DFT results

compound  symmetry  system  functional  remark  formation energy E_f [eV]
CsAgSiAs2  C2/m, no. 12  neutral arsenic-site vacancy, 30-atom cell, from the pure elements  HSE06  doubtful: it includes the strain energy of another functional's geometry  2.43
In4Ga2PAs5  Pmm2, no. 25  neutral indium-site vacancy (site 1 of 4), 24-atom cell, from the pure elements  PET-OMat-S (machine-learned potential)  -  2.99
Pb4Cd3SnSe8  Pm  neutral Se vacancy (site 8 of 8), 32-atom cell, from the pure elements  HSE06  doubtful: it includes the strain energy of another functional's geometry  2.10
Be5Zn5S8Te2  Cm, no. 8  neutral native tellurium interstitial, 40-atom cell, from the pure elements  PBEsol  -  4.12
K2Li2PbO4  C2/m, no. 12  neutral native lithium interstitial, 27-atom cell, from the pure elements  PBEsol  -  -0.53
Fe2GaSi  P4/mmm, no. 123  neutral interstitial nitrogen atom, 32-atom cell, from the pure elements  PBEsol  -  0.70
Ca2Au3Sn2  C2/m, no. 12  neutral tin antisite on the gold site (11-fold site), 42-atom cell, from the pure elements  HSE06  doubtful: it includes the strain energy of another functional's geometry  1.02
Ti3AlN2  P63/mmc  neutral N vacancy, 48-atom cell, from the pure elements  HSE06  doubtful: it includes the strain energy of another functional's geometry  3.53
Sc4Ga3Ge  Pmm2, no. 25  neutral scandium antisite on the gallium site (site 1 of 3), 32-atom cell, from the pure elements  r2SCAN  -  2.53
Pd2Au3In3  P31m, no. 157  neutral gold antisite on the palladium site, 24-atom cell, from the pure elements  r2SCAN  -  0.98
W3MoSe7Te  Pm  neutral Te-on-Se antisite (site 6 of 7), 24-atom cell, from the pure elements  rVV10  -  0.75
Hf2Rh6C  Fm-3m, no. 225  neutral interstitial oxygen atom, 36-atom cell, from the pure elements  r2SCAN  -  0.22
Sr2ScPd7P3  I-4m2  neutral P vacancy (5-fold site), 26-atom cell, from the pure elements  vdW-DF3-opt2  doubtful: it includes the strain energy of another functional's geometry  2.47
Mn3FeSi4  R3  neutral Fe-on-Si antisite (next to 1 Fe, 6 Mn and 6 Si), 32-atom cell, from the pure elements  HSE06  doubtful: it includes the strain energy of another functional's geometry  0.95
Ce4Rh12Si  Im-3m, no. 229  neutral rhodium-site vacancy (9-fold site), 34-atom cell, from the pure elements  PBEsol  -  0.86
YRu2GeP  I4mm, no. 107  neutral germanium-site vacancy, 25-atom cell, from the pure elements  r2SCAN  -  3.80
Mn2Fe3Ga3  Pmmm, no. 47  neutral iron-site vacancy (site 1 of 3), 32-atom cell, from the pure elements  PBEsol  -  1.67
WTi3O8  C2/m, no. 12  neutral oxygen-site vacancy (site 1 of 3), 36-atom cell, from the pure elements  HSE06  doubtful: it includes the strain energy of another functional's geometry  5.30
MnB2TiO6  R-3  neutral Li interstitial, 40-atom cell, from the pure elements  r2SCAN  doubtful: the run may have ended in a false, metastable or unconverged electronic or spin state  0.14
HfTi4NbN6  P3m1  neutral Hf-on-Ti antisite (site 1 of 4), 48-atom cell, from the pure elements  rev-vdW-DF2  doubtful: it includes the strain energy of another functional's geometry  0.07
Sr3Pd2As3  P21/m, no. 11  neutral palladium-site vacancy, 32-atom cell, from the pure elements  PBEsol  -  0.97
Ga3Al3As2Sb4  Pmm2, no. 25  neutral aluminum-site vacancy (next to 2 As and 2 Sb), 24-atom cell, from the pure elements  r²SCAN+SOC  doubtful: it includes the strain energy of another functional's geometry  2.90
NbIr2Rh  P4/mmm, no. 123  neutral rhodium antisite on the iridium site, 32-atom cell, from the pure elements  r²SCAN+SOC  -  0.12
LaCuPdSb2  P4/nmm, no. 129  neutral copper antisite on the antimony site (4-fold site), 40-atom cell, from the pure elements  PBEsol  -  0.43